Calculated properties

r2SCAN+rVV10 gives the reaction O-H* + HfCp2Cl2 → O-Hf(C5H5)2Cl* + HCl (HfCp2Cl2 = dichlorobis(cyclopentadienyl)hafnium) at a full inhibitor layer of (dimethylamino)trimethylsilane (bound by SiMe3(NMe2) + H* → SiC3H9* + C2H7N; 2.5 per nm²) on a-HfO2 slab with 6.7 surface OH per nm² (A = 1.19 nm² per cell) (remark: not checked against measurements; one patch of a glass that a learned potential made) a transition-state energy (relative to the separated reactants) of 1.19 eV, an activation barrier (from the adsorbed state) of 1.98 eV, a shift of the transition-state energy by the inhibitor (inhibited less uninhibited surface, each at its best site) of 1.75 eV and a reaction energy (from the separated reactants to the separated products) of 1.85 eV.
r2SCAN+rVV10 predicts that the ligand transfer F* + HBr → Br* + HF, which hands Br to the added Al atom (originally bonded to 5 F) on (01-12) face of α-AlF3 after addition of one AlF3 formula unit (surface area of 1.92 nm² per cell) has a Br-Al distance at the transition state (a bond that the reaction forms) of 2.61 Å, a H-F distance at the transition state (a bond that the reaction forms) of 1.16 Å, a H-Br distance at the transition state (a bond that the reaction breaks) of 1.68 Å, a F-Al distance at the transition state (a bond that the reaction breaks) of 1.81 Å and a lower bound on the transition state's imaginary frequency of 246 cm-1.
scalar-relativistic CCSD(T) predicts that an isolated neutral Zn–Te atom pair (most stable electronic state found, E = 0 for the dissociated atoms) (remark: not checked against measurements) has an interaction energy (0.7 Å apart) of 739.4 eV, an interaction energy (0.8 Å apart) of 451.4 eV, an interaction energy (0.9 Å apart) of 273.9 eV, an interaction energy (1 Å apart) of 166.6 eV, an interaction energy (1.1 Å apart) of 102.9 eV and an interaction energy (1.2 Å apart) of 64.72 eV.
rev-vdW-DF2 gives the reaction RuOF4(g) + 2 HCHO(g) → Ru(s) + CO2(g) + CO(g) + 4 HF(g) (remark: this method missed its lab check, putting depositions too far uphill) an electronic reaction energy of -4.66 eV, a reaction free energy with each gas at 1 bar (200 °C) of -6.54 eV, a reaction free energy with each gas at 1 bar (300 °C) of -6.92 eV and a reaction free energy with each gas at 1 bar (400 °C) of -7.31 eV.